Calculated properties

iron (space group Im-3m), Cl bound to a monovacancy, FM, Cl coordinated by 14 Fe by RPBE (remark: not checked against measurements; the small cell strains the interstitial, raising its energy) → ZPE-uncorrected E_bind(Cl_i–vacancy) with attraction taken as positive 4.13 eV, interstitial Cl–vacancy binding energy including zero-point energy (positive = attractive) 4.18 eV
niobium trialuminide (space group I4/mmm), chlorine trapped by the niobium vacancy, chlorine with 8 Al in its first coordination shell by RPBE on rescaled r²SCAN geometries (remark: not checked against measurements) → ZPE-uncorrected E_bind(Cl_i–vacancy) with attraction taken as positive 4.43 eV, Cl–vacancy binding energy (relative to interstitial Cl, positive for attraction, with r2SCAN ZPE correction) 4.45 eV
WC (space group P-6m2), Cl trapped at a vacancy of C, Cl next to 6 W and 8 C by RPBE on rescaled r²SCAN geometries (remark: not checked against measurements; the small cell strains the interstitial, raising its energy) → ZPE-uncorrected E_bind(Cl_i–vacancy) with attraction taken as positive 7.33 eV, Cl–vacancy binding energy (relative to interstitial Cl, positive for attraction, with r2SCAN ZPE correction) 7.32 eV
tantalum disilicide (space group P6₂22), chlorine trapped by the tantalum vacancy, Cl with 5 Si and 1 Ta neighbors by RPBE on rescaled r²SCAN geometries (remark: not checked against measurements) → ZPE-uncorrected E_bind(Cl_i–vacancy) with attraction taken as positive 3.93 eV, Cl–vacancy binding energy (relative to interstitial Cl, positive for attraction, with r2SCAN ZPE correction) 3.95 eV